Simulation summary

[Boltzmann equation in PET-MAD, on a structure that the potential relaxed and DFT didn't] aluminum antimonate (space group Cmmm), temperature: 300: off-diagonal fraction κ_OD/κ_L at 300 K (phonon Boltzmann transport, MLFF) = 0.61 %, relative weight of the four-phonon channel in the scattering of phonons that carry heat, from MLIP-based Boltzmann transport at 300 K = 2.7 %, phonon mean free path at 50% cumulative lattice thermal conductivity at 300 K (BTE, machine-learning potential) = 70.4 nm, a-axis lattice thermal conductivity at 300 K (BTE, machine-learned potential) = 44.15 W m⁻¹ K⁻¹, κ_L along b at 300 K (BTE, MLIP) = 27.07 W m⁻¹ K⁻¹, lattice contribution to the c-axis thermal conductivity at 300 K from Boltzmann transport theory with a machine learning potential (MLP) = 54.26 W m⁻¹ K⁻¹
[r2SCAN+rVV10] MgSb₂Se₂S₂ (space group P6₃mc): E_f = -0.65 eV atom⁻¹
[r2SCAN+D4] ScZr(0001) surface (space group R-3m): surface energy σ = 1.27 J m⁻²
[TASK] CsInGe₂I₆ (space group R3): theoretical min. direct gap minus E_g (TASK mGGA) = 0.00 eV
[r2SCAN meta-GGA] Tc₅Si₃ (space group P4/mmm): crystal density = 9.11 g cm⁻³, signed distance to the hull of all other phases (positive above) = 21 meV/atom, energy of cohesion = 6.09 eV atom⁻¹, total DOS at the Fermi energy = 0.41 per eV per atom; vs expt.: Tc5Si3 (phase not stated): density 8.968 g/cm³ (X-ray)
[r2SCAN meta-GGA] stannous sulfate (space group Pnma): crystal density = 3.99 g cm⁻³, signed distance to the hull of all other phases (positive above) = 45 meV/atom, energy of cohesion = 4.39 eV atom⁻¹; vs expt.: density 4.15 g/cm³ (orthorhombic, 298 K)
[r2SCAN meta-GGA] MgZn₄O₅ (space group I4/m): theoretical E_g = 2.03 eV; vs expt.: Zn0.8Mg0.2O (alloy, wurtzite, P63mc): optical gap 3.75 eV (film, 300 K, nominal composition, Mg fraction 0.1725 by EDX, Tauc plot of absorption)
[r2SCAN+U] CoFe₃Rh₈O₁₆ (space group P-4m2): compression modulus = 197 GPa